First-principles data

Within r2SCAN meta-GGA, Ga2InBAs4 [Pm] is found to have a cell length a of 6.521 Å, a b-axis length of 3.900 Å, a unit-cell edge length c of 6.814 Å, a mass per unit volume of 5.412 g/cm3, a mean distance to the closest neighbouring atom of 2.300 Å and an interaxial angle β in the conventional cell of 90.17 degrees. Within MACE-MPA-0 (machine-learned potential), the cadmium iron oxide CdFeO<sub>2</sub> [P4/mmm] (pressure: 4.5 GPa) is found to have an atomic volume of 12.2 Å³ per atom. Measurements on SnO2 (P42/mnm) find a band gap of 3.5 eV (approximate). Within HSE06@PBE, rutile SnO<sub>2</sub> [P4<sub>2</sub>/mnm] is found to have a theoretical VBM–CBM gap of 2.34 eV. Within DFT-LDA, Pb₄SSeTe₂ [Pm] is found to have a hole eff. mass (directional harmonic avg.) of 0.163 mₑ. CuGe<sub>2</sub>SnO<sub>5</sub> [P3m1] (+0.75% strain applied along the [1-100] axis) was studied in DFT-LDA, where its theoretical VBM–CBM gap equals 0.00 eV. Within DFT (PBE), Pb<sub>2</sub>SSe [R-3m] (-0.5% strain applied along the [1-100] axis) is found to have a strain energy of 0.137 meV atom⁻¹ and a uniaxial stress (+ tensile, − compressive) of -0.287 GPa. Within HSE06@PBE, RbKAs2F12 [P-1] is found to have a theoretical VBM–CBM gap of 7.78 eV. Within DFT-LDA, the yttrium scandium indium nitride YSc<sub>2</sub>In<sub>2</sub>N<sub>5</sub> [Imm2] (+1% strain applied along the [100] axis) is found to have a theoretical lowest direct band-gap energy E<sub>dir</sub> of 0.914 eV.